compound; space group; system; functional; remark; result
ZnInGaO₄; #160; beryllium on the gallium site (Be_Ga), modeled as ordered, q = -1 defects at 1E20/cm³, no phonon scattering by electrons or holes; HSE06 (partly with r²SCAN force constants) + T-matrix and Boltzmann transport; "the same calculation in r2SCAN missed its lab check on dopants that give free carriers; the real, disordered material conducts heat much less well"; "average phonon-defect scattering rate at 0.5 THz due to the mass difference only 0.0040 ns⁻¹; average phonon-defect scattering rate at 1 THz due to the mass difference only 0.059 ns⁻¹; average phonon-defect scattering rate at 1.5 THz due to the mass difference only 0.29 ns⁻¹; average phonon-defect scattering rate at 2 THz due to the mass difference only 0.79 ns⁻¹; average phonon-defect scattering rate at 3 THz due to the mass difference only 1.1 ns⁻¹; average phonon-defect scattering rate at 4 THz due to the mass difference only 4.1 ns⁻¹"
Si substituting for Al at the metastable form of the Σ5 (310)[001] symmetric tilt grain boundary in θ-CuAl2; -; one solute atom per 0.91 nm²; RPBE; not checked against measurements; solute segregation energy to the energetically preferred site from a substitutional site in bulk CuAl₂ (negative if bound) -0.34 eV
clean GaN(0001)-2×2 with Ga adatoms; -; "reaction N2H4(g) → NH2* + NH2* (dissociative adsorption; NH2 goes to the Ga rest atom and NH2 to the Ga adatom) at an adatom and the nearest rest atom (bare Ga and bare Ga), 1.05 nm² cell"; RPBE//r²SCAN+rVV10; not checked against measurements; "ΔE_ads before reaction (negative if bound) -0.91 eV; reaction energy from separated reactants to product -2.99 eV"
α-quartz SiO2(0001) with 9.7 geminal silanols per nm²; -; etch step (*O)2Si(OH)2 + H2O(g) + NH3(g) → (*O)Si(OH)3 + *OH + NH3(g) (H2O breaking the Si-O back bond, with NH3 as the proton's relay), 1.44 nm² cell; r²SCAN+rVV10; not checked against measurements; "coadsorption energy E_coads of both reactant molecules (negative = bound) -1.17 eV; relative energy of the separated products (separated reactants = 0) 0.47 eV; reaction energy from separated reactants to separated products at the most favorable site found 0.04 eV; reaction energy from separated reactants to adsorbed products -0.05 eV"
a bilayer of WSSe (S-W-Se from the bottom) on MoSe2 with its upper layer shifted 1/6 of the cell's long diagonal from AbA AbA stacking; -; sites lettered from the bottom, anions in capitals, strained to a common lattice, AbA BcB is at 1/3; r²SCAN+rVV10; not checked against measurements; "stacking energy relative to AbA BcB 46.80 meV per unit cell; spacing of the atomic planes bounding the van der Waals gap 3.528 Å; electrostatic potential of the top vacuum region relative to the bottom one 663.7 mV"
non-crystalline HfO₂ with 6.7 surface OH groups per square nanometer; -; "(cyclopentadienyl)tris(dimethylamido)hafnium adsorbed on a full inhibitor layer of butyl(dimethylamino)dimethylsilane (bound by SiMe2(nBu)(NMe2) + H* → SiC6H15* + C2H7N; 2.5 per nm²), surface cell area 1.19 nm², p = 10 Pa"; transition-state theory on optB88-vdW//r²SCAN+rVV10; "not checked against measurements; one patch of a glass that a learned potential made; with estimated vibrations"; log10 of the fractional coverage of physisorbed or chemisorbed intact molecules in equilibrium with the gas at 250 °C, not counting reactions -5.8
4H-SiC; -; antimony on the carbon site (Sb_C), Wyckoff 2b site with 4 Si neighbours, mean distance 1.88 Å, under the most favourable growth conditions, Δμ_Sb = 0 eV and Δμ_C = -0.59 eV relative to the elemental phases; r²SCAN with HSE06 band edges; "not converged with the cell's size; not checked against measurements"; "defect formation energy at the valence band maximum (q = +1) 4.89 eV; defect formation energy at the valence band maximum (q = 0) 7.92 eV; formation energy for E_F in the middle of the band gap 6.46 eV"
S diffusion along the coincidence interface of Cu(111) with β-Si3N4(0001); -; surface cell ratio 9:1, misorientation 0°, ε1 = -0.3% and ε2 = -0.3% in Si₃N₄; DFT-PBEsol; "the same calculation in r2SCAN missed its lab check; an idealized interface"; "energy of substitutional S relative to the lowest-energy S configuration there 0.00 eV; energy of the S_Cu–v_Cu pair above the most favourable S configuration there 0.07 eV; S interstitial(cy) energy relative to the S ground-state configuration there 0.17 eV"
bare Ir(111); -; Hf atom (bonded to 3 N and 5 C) of intact adsorbed HfCp(NMe2)3, coverage 0.98 per nm²; r²SCAN on r²SCAN+rVV10 geometries; -; "ground-state Bader charge of Hf 2.21 e; Bader charge on core-ionised Hf, counting the hole's positive charge 1.99 e; number of electrons gained by the adsorbate on core-hole formation from Bader analysis, which overestimates the charge transfer 0.94"
gaseous AuI2⁺; -; triplet, cation of: gold diiodide; ωB97X-D3(BJ); a ground state's spin is unsure; "Au–I distance (center to ligand) 2.525 Å; I–Au–I angle 179 deg"
bulk AlF3; R-3c; etch reaction AlF3(s) + Hacnac(g) → AlF2(acnac)(g) + HF(g) (acnac = 4-iminopent-2-en-2-olate); HSE06-D3(BJ)//r²SCAN+rVV10; only r2SCAN+rVV10 has a lab check's verdict; overall reaction energy, normalized per atom removed 2.04 eV
a shorted capacitor of polar (Pca21) Hf0.5Zr0.5O2 (001) between Si-ended CoSi2(001) electrodes; -; 16 cation planes thick, ordered alloy, fluorite-type CoSi2 strained to fit the film, abrupt single-domain model, polarization counted from cubic fluorite, at the interface that the polarization points away from; r²SCAN+rVV10; "not checked against measurements; the electrode is strained by up to 5.1%"; "number of contacts from film Hf to electrode Si, normalized by interface area 11.4 per nm²; d_min(Hf_film–Si_electrode) 3.21 Å; mean separation of film Hf and electrode Si atoms in contact across the interface 3.32 Å"
vacuum-separated Hf₀.₅Zr₀.₅O₂ (001) slab containing 6 cation planes and constructed from the tetragonal structure (space group P42/nmc); -; indices based on a 3.6 × 3.6 × 5.2 Å unit cell, layered Hf/Zr ordering, 4 adsorbed H₂O per face, 26 Å² surface cell; r²SCAN+rVV10; "not checked against measurements; the film left that phase as it relaxed, and what it became depends on the search"; "⟨M–O⟩ bond length of 2-coordinated surface O atoms 2.02 Å; average Bader charge of surface O_2c -1.27 e; ⟨M–O⟩ bond length of 3-coordinated surface O atoms 2.13 Å; average Bader charge of surface O_3c -1.34 e; mean d(M–OH) for surface OH bonded to 2 cations 2.18 Å; average Bader charge per surface OH group with 2 cation neighbors -0.70 e"
reaction Mo(EtCp)* → Mo(cyclo[C(CH2CH2)CHCHCHCH])* + H* on Mo(110); -; -; harmonic transition-state theory on rev-vdW-DF2; this method missed its lab check on barriers; "decadic logarithm of the forward rate coefficient in s⁻¹ at 200 °C 6.6; decadic logarithm of the forward rate coefficient in s⁻¹ at 300 °C 7.6; decadic logarithm of the forward rate coefficient in s⁻¹ at 400 °C 8.4; log10(k_rev/s⁻¹) at 300 °C, per site at unit coverages 3.0"
amorphous gallium zinc oxide with an atomic Ga:Zn ratio of 5:1; -; "Ga atom (bonded to 4 O; 3.43 Å from the defect) at an O vacancy (charge 0; the missing O was bonded to 3 Ga; nearest metals Ga at 1.5 Å, Ga at 1.6 Å, Ga at 2.2 Å, Ga at 3.4 Å and Ga at 3.7 Å)"; DFT-r2SCAN; "not checked against measurements; a learned potential made the glass; with the core hole its sign may differ"; "initial-state Ga 1s core-level binding energy shift relative to the Ga average in the defect-free film -0.48 eV; ΔE_B(Ga 1s, initial state) with respect to the same site in the defect-free cell -0.04 eV"
zinc-blende GaAs; #216; complex formed by a vacant gallium site and tin on the gallium site (Va_Ga–Sn_Ga), charge -2, atom: Sn with 4 As at 2.59 to 2.63 Å, part of the defect; DFT-r2SCAN; -; ground-state Bader charge of Sn 0.77 e